Computed values

Formula & Symmetry & Case & Theory & Result \\
\hline
Ga5NP2As2 & Imm2 & - & PBEsol & average DOS within approximately ±0.4 eV of the Fermi level 0.028 states/eV per atom \\
TiNbS4 & P2/m & - & r²SCAN+D3(BJ) & average DOS within approximately ±0.4 eV of the Fermi level 0.441 states/eV per atom; mixing enthalpy with respect to P-3m1 TiS2 and P-3m1 NbS2 3.232 meV atom⁻¹ \\
Pt3Cu5 & Cmmm & Zn_{Cu} (site 1 of 3), sublattice concentration 1/20 & r²SCAN & average DOS within approximately ±0.4 eV of the Fermi level 0.608 states/eV per atom \\
MnCo2Al & Fm-3m & Cu substituting for Co, 1 in 16 & HISS & average DOS within approximately ±0.4 eV of the Fermi level 0.355 states/eV per atom; spin polarisation of the electronic states near the Fermi level -35.04 %; M_tot per cell 46.5 μ_B; maximum spin magnetic moment on a single atom 3.714 μ_B \\
BaPtIrGe2 & I-4m2 & neutral Ge vacancy, 25-atom cell & r²SCAN+SOC & average DOS within approximately ±0.4 eV of the Fermi level 0.331 states/eV per atom \\
SrCaRu4Ga10 & C2/m & - & PBEsol & average DOS within approximately ±0.4 eV of the Fermi level 0.498 states/eV per atom; maximum zone-centre phonon frequency ω_max of the modelled cell 322.5 cm-1 \\
La4O & R-3m & S substituting for O, 1 in 7 & HSE06 & average DOS within approximately ±0.4 eV of the Fermi level 0.870 states/eV per atom \\
IrRh6Zn & P4/mmm & neutral V_{Rh} (next to 8 Rh and 4 Zn), 32 atoms per supercell & r²SCAN-L & average DOS within approximately ±0.4 eV of the Fermi level 1.131 states/eV per atom \\
AlInBi4Se8 & P2/m & - & HSE06 & average DOS within approximately ±0.4 eV of the Fermi level 0.344 states/eV per atom \\
linzhiite (FeSi2) & - & Cd_{Fe}, sublattice concentration 1/8 & PBEsol & average DOS within approximately ±0.4 eV of the Fermi level 0.448 states/eV per atom; spin polarisation of the electronic states near the Fermi level 18.64 %; M_tot per cell 2.327 μ_B; maximum spin magnetic moment on a single atom 0.451 μ_B \\
Ti2WMoTe8 & P-6m2 & neutral Te-on-W antisite, 48-atom cell & r²SCAN+SOC & average DOS within approximately ±0.4 eV of the Fermi level 0.422 states/eV per atom \\
Zr2WTi2C5 & R-3m & P substituting for C (next to 6 Ti), 1 in 20 & r²SCAN+SOC & average DOS within approximately ±0.4 eV of the Fermi level 0.243 states/eV per atom \\
Sc2Hf2Pd9Pt3 & I4/mmm & - & r²SCAN & average DOS within approximately ±0.4 eV of the Fermi level 0.460 states/eV per atom; mixing enthalpy with respect to P4/mmm ScHfPt6 and P4/mmm ScHfPd6 -10.06 meV atom⁻¹ \\
Ni5Cu3In4 & P3m1 & Pb_{In} (next to 3 Cu, 3 In and 8 Ni), sublattice concentration 1/12 & PBEsol & average DOS within approximately ±0.4 eV of the Fermi level 0.563 states/eV per atom \\
SnSi3 & P3m1 & Ge_{Sn} (site 2 of 2), sublattice concentration 1/8 & r²SCAN & average DOS within approximately ±0.4 eV of the Fermi level 0.065 states/eV per atom \\
NbMo4SSe9 & - & neutral Mo-on-Se antisite (site 2 of 5) in a sheet, 30-atom cell & MGGAC & average DOS within approximately ±0.4 eV of the Fermi level 0.079 states/eV per atom \\